Calculated properties

Ni1 Pt12 Zn3 in P4/mmm, #123 by r²SCAN => absolute local spin moment on Ni including SOC 0.96 μB